DFT results

## amorphous HfO2 with 6.7 OH per nm², reaction Si3H8 → SiH2(SiH3)* + SiH3*, 1.19 nm² cell
optB88-vdW//r2SCAN+rVV10 results
remark: r2SCAN+rVV10 missed its lab check on barriers; a higher saddle may lie on the way; a lower path may exist; one patch of a glass that a learned potential made; other bonds change too
activation energy from the adsorbed state: 1.22 eV
apparent barrier (transition state vs. separated reactants): 0.34 eV

## bare TiN(100), reaction MoCl5 → MoCl4* + Cl* at a full inhibitor layer of pentanenitrile (bound by BuCN → C5H8N* + ½ H2; 2.8 per nm²), less one molecule per cell,, 1.78 nm² cell
rev-vdW-DF2//r2SCAN+rVV10 results
remark: not checked against measurements; an unconfirmed saddle; its electronic state is in doubt
apparent barrier (transition state vs. separated reactants): -4.37 eV
activation energy from the adsorbed state: 0.44 eV
change in transition-state energy on inhibition, inhibited minus uninhibited, most favourable site on each surface: 0.46 eV

## clean (0001) facet of Ru, reaction Ru(EtCp)2 → C14H17Ru* + H* (by C-H scission; Ru(EtCp)2 = bis(ethylcyclopentadienyl)ruthenium) at a full inhibitor layer of CF3C2H4SH (bound by CF3C2H4SH → C3H4SF3* + ½ H2; 5.7 per nm²), less one molecule per cell,, 1.57 nm² of surface per supercell
optB88-vdW//r2SCAN+rVV10 results
remark: not checked against measurements; the reference layer relaxed to a lower form
apparent barrier (transition state vs. separated reactants): 0.98 eV
activation energy from the adsorbed state: 1.94 eV
change in transition-state energy on inhibition, inhibited minus uninhibited, most favourable site on each surface: 2.66 eV
reaction energy from the separated reactants to the adsorbed products: 0.55 eV

## OH-terminated amorphous SiO2 (4.1 OH nm⁻²), reaction [C6H6O3P]* + Ru(tmm)(CO)3 → [C6H6O3P]Ru(tmm)(CO)2* + CO (Ru(tmm)(CO)3 = tricarbonyl(trimethylenemethane)ruthenium) at a full inhibitor layer of phenylphosphonic acid (bound by PhPO3H2 + OH* → PC6H6O3* + H2O; 3.4 per nm²), less one molecule per cell,, 1.45 nm² supercell, gas pressure 10 Pa
transition-state theory on HSE06-D3(BJ)//r2SCAN+rVV10 results
remark: not checked against measurements; an unconfirmed saddle; one patch of a glass that a learned potential made; the slab has a lower form; with estimated vibrations
log10 of net reaction events per site per second at 150 °C, disregarding competing reactions: -12.5
log10 of net reaction events per site per second at 250 °C, disregarding competing reactions: -10.2
log10 of net reaction events per site per second at 350 °C, disregarding competing reactions: -8.6

## clean (111) facet of Cu, reaction Cu(hfac)2 → Cu(hfac)* + hfac* (Cu(hfac)2 = bis(hexafluoroacetylacetonato)copper) at a full inhibitor layer of butanethiol (bound by BuSH → C4H9S* + ½ H2; 6.1 per nm²), 1.48 nm² supercell, gas pressure 10 Pa
transition-state theory on r2SCAN+rVV10 results
remark: not checked against measurements; a surface atom is drawn up, over an unknown barrier; from a constrained structure, not a true saddle; the product can fall back, so it assumes a further step that takes 1 s; with estimated vibrations
log10 of net reaction events per site per second at 150 °C, disregarding competing reactions: -27.6
log10 of net reaction events per site per second at 250 °C, disregarding competing reactions: -25.0
log10 of net reaction events per site per second at 350 °C, disregarding competing reactions: -23.2

## clean (110) facet of W, reaction Mo(NMe2)4 → Mo(NMe2)3* + NMe2* (Mo(NMe2)4 = tetrakis(dimethylamido)molybdenum) at a full inhibitor layer of aniline (bound by aniline → C6H6N* + ½ H2; 2.7 per nm²), less one molecule per cell,, 1.48 nm² of surface per supercell
r2SCAN+rVV10 results
reacting Mo–N bond distance at the saddle point: 3.72 angstrom
reacting Mo–W bond distance at the saddle point: 3.89 angstrom
reacting N–W bond distance at the saddle point: 2.10 angstrom